Crystal; System; Method; Remark; Initial-state ΔBE(O 1s) vs. the O mean in the defect-free film [eV]; Initial-state chemical shift of the O 1s XPS binding energy from the same atom's defect-free value [eV]
InGaZnO4 (amorphous); "O atom (bonded to 2 In and 1 Ga; to 3 In and 1 Ga without the defect; 2.68 Å from the defect) at interstitial H (charge -1; as H on metal; nearest metals In at 1.8 Å, In at 1.9 Å, Ga at 3.1 Å, Ga at 3.2 Å and Zn at 3.4 Å)"; r2SCAN; "not checked against measurements; a learned potential made the glass; usually not the lowest form at this charge; includes a lasting rearrangement of the glass; without the cell's charged background, about 0.2 eV higher per unit of positive charge; with the core hole its sign may differ"; -0.06; -0.17
amorphous In-Ga-Zn oxide (In:Ga:Zn = 4:2:3); "O atom (bonded to 2 In and 1 Ga; 2.24 Å from the defect) at interstitial H (charge -1; as H on metal; nearest metals In at 1.8 Å, In at 2.0 Å, Ga at 2.1 Å, In at 2.6 Å and In at 3.5 Å)"; r2SCAN; "not checked against measurements; a learned potential made the glass; usually not the lowest form at this charge; without the cell's charged background, about 0.2 eV higher per unit of positive charge; with the core hole its sign may differ"; -0.08; -0.23